Fe<sub>2</sub>GeHf in Fm-3m; PBEsol; atomic volume: 12.8 Å^3/atom
Ag<sub>8</sub>ScZr in C2/m; PBEsol; crystal density: 9.456 g/cm3; average nearest-neighbor distance: 2.871 Å; a-axis lattice constant: 4.994 Å; b-axis lattice constant: 14.57 Å; c: 4.995 Å; conventional-cell β: 105.1 degrees
GeSnC in I-4m2; r²SCAN; formation energy: 0.70 eV per atom
Cs<sub>2</sub>O<sub>4</sub>U in Cmmm; SG4; calculated band-gap energy: 2.00 eV
Li7Sn in P-1, on the lattice of Li7Al; r²SCAN; Debye temperature from elastic constants: 290.0 K
CuMnSi<sub>4</sub>Y<sub>2</sub> in Amm2; PET-OMat-S (machine-learned potential); bulk modulus B: 102 GPa
Rh2Pd2SbAs in P4mm, -1% uniaxial strain along [110]; HSE06; DOS near E<sub>F</sub> (about ±0.2 eV): 0.122 states/eV per atom
Bi<sub>3</sub>SeTe<sub>5</sub>Tl<sub>3</sub> in Cm; PET-OMAD-S (machine-learned potential); G<sub>H</sub>: 12.52 GPa; Young's modulus E in the Hill approximation: 33.15 GPa; Poisson's ratio from the Hill-averaged bulk and shear moduli: 0.324; speed of sound (longitudinal, polycrystalline): 2.429 km s⁻¹; transverse elastic wave velocity in the polycrystal: 1.239 km s⁻¹; Debye temperature from elastic constants: 128.6 K